First-principles data

Crystal; Case; Functional; Remark; Result
F_O in a-InGaZnO4; on O site, pre-defect bond distances to Zn/In/In = 1.96/2.03/2.08 Å; DD-PBE0; "a learned potential made the glass; not checked against measurements; one site in one model; one of its charges may have a lower form; the ion has left its site, so it's more like an interstitial near a neutral vacancy; includes a lasting rearrangement of the glass"; E_CBM - E(+/−) 0.27 eV
interstitial O in amorphous Ga-Zn oxide (Ga:Zn = 1:2); at a site where it rests at charge 0 as a peroxide ion, with O bonded to Zn at 1.96 Å, Ga at 1.98 Å, and O bonded to Ga at 1.89 Å, Zn at 2.08 Å; hybrid DFT (HSE06); "a learned potential made the glass; not checked against measurements, and a related check on crystals missed; the RPA puts such levels lower in energy; one site in one model"; E_CBM - E(0/2−) 1.66 eV